DFT results

## α-cristobalite SiO2(101) with 4.9 single silanols per nm², reaction O-AlMe(OiPr)* + NH2 → O-Al(OiPr)(CH2)* + NH3 (hydrogen abstraction by a radical; following O-H* + AlMe2(OiPr) → O-AlMe(OiPr)* + CH4; the grafted Al is bonded to one O and one OH of the surface), 1.63 nm² cell
r2SCAN+rVV10 results
vacuum-referenced highest occupied level of the unreacted slab: -6.75 eV
vacuum-referenced LUMO level of the slab prior to the reaction: -1.47 eV
change in outward dipole moment per cell from the initial surface to the transition state: 0.01 e Å

## NH2/H-terminated Si(100)-(2×1) (one of each per dimer, all NH2 on the same side of the dimer row), full inhibitor layer of aniline (bound by aniline → C6H6N* + H*, opening a bond of the surface), 1.18 nm² surface unit cell, packing density 2.5 molecules/nm²
r2SCAN+rVV10 results
remark: this layer may not form
absolute energy of the slab's highest occupied level (vs. vacuum): -4.66 eV
conduction band minimum of the slab relative to vacuum: -3.05 eV